First-principles data

Formula; Space group; System; Functional; Remark; Result
AgGaSeTe; P4mm; -; r²SCAN; -; "density 6.723 g cm⁻³; average nearest-neighbor distance 2.851 angstrom; unit-cell edge length a 3.452 angstrom; c-axis lattice parameter 7.961 angstrom; ⟨d⟩ from the Ag site to its 13 NNs 3.261 angstrom"
TaW2SnSe3S5; P3m1; +2.4% biaxial strain parallel to (0001); PBE+D3(BJ); doubtful: the result may owe much to the strain of another method's geometry; electronic density of states near the Fermi level (within about 0.4 eV) 0.309 states/eV per atom
InGaS3; R32; -; GGA-PBE; -; hole effective mass (harmonic mean over directions) 0.644 m0
GeTiO3; R-3; -3% biaxial strain parallel to (0001); GGA-PBEsol; -; hole effective mass (harmonic mean over directions) 0.550 m0
Cs2PtI3F3; Fmm2; -; PET-MAD-S 1.6 (machine-learned potential); -; lowest q = 0 optical phonon frequency ν_opt (minus sign if imaginary) -29.82 cm-1
spinel Y2CdS4; Fd-3m; +0.5% biaxial strain in the (001) plane; GGA-PBEsol; -; volume per atom 24.7 A^3/atom
ThP2C; R-3m; -; GGA-PBEsol; -; ΔEf -0.07 eV atom⁻¹
ScGaGeSiO7; P1; -3% biaxial strain in (001), no Poisson relaxation; r²SCAN; without LO-TO splitting; highest Γ-point phonon frequency 1103 cm-1
ordered Cd0.5Zn0.5Te; R3m; -; GGA-PBE; without LO-TO splitting; highest Γ-point phonon frequency 164 cm-1
ordered Sn0.2Si0.3Ge0.5; Imm2; -; LDA; -; ΔEf 0.05 eV atom⁻¹
zirconium molybdenum nitride (ZrMoN2); P-6m2; +1% biaxial strain in (0001), no Poisson relaxation; GGA-PBEsol; -; lowest q = 0 optical phonon frequency ν_opt (minus sign if imaginary) 145.3 cm-1
copper iron carbide (CuFe7C2); P4/mmm; -; AM05; -; "spin polarization ratio near the Fermi energy -34.35 %; maximum site-projected spin moment 2.954 Bohr magnetons"